First-principles data

Calculations on In4AsP3S8Se8 [C2] with hybrid DFT (HSE06) (remark: doubtful: it includes the strain energy of another functional's geometry) yield a mixing enthalpy with respect to C2 InPS2Se2 and C2 InAsS2Se2 of 0.561 meV per atom.